DFT results

r2SCAN meta-GGA run on WMn3Pd12 [P4/mmm, No. 123] finished: dNN(Pd–Pd) = 2.71 angstrom, shortest W–Pd bond length = 2.71 angstrom, shortest Mn–Pd bond length = 2.72 angstrom
r2SCAN meta-GGA run on Ti3Rh4Cu [R-3m, No. 166] finished: Ti 3d orbital occupancy per atom = 2.7, occupied Ti 3d band centre relative to EF = -3.18 eV, Rh 4d orbital occupancy per atom = 8.3, occupied Rh 4d band centre relative to EF = -3.59 eV, Cu 3d orbital occupancy per atom = 9.7, occupied Cu 3d band centre relative to EF = -2.89 eV